DFT results

At the r2SCAN meta-GGA level, TaNbAsP (Pm) (2 + 2 superlattice) shows an average bond length from Nb to its 6 closest atoms of 2.582 Å and an average bond length from Ta to its 6 closest atoms of 2.579 Å. At the r2SCAN meta-GGA level, Zr$_2$NbVC$_2$N$_2$ (P2/m) (2/2 SL) shows an average bond length from Nb to its 6 closest atoms of 2.265 Å and an average bond length from V to its 6 closest atoms of 2.218 Å. According to r2SCAN+D3(BJ), ZrNb$_2$MoS$_8$ (Cm) has an average bond length from Nb to its 6 closest atoms of 2.470 Å. According to r2SCAN meta-GGA, NbWC$_2$ (Pmm2) (3/3 SL) has an average bond length from Nb to its 6 closest atoms of 2.262 Å.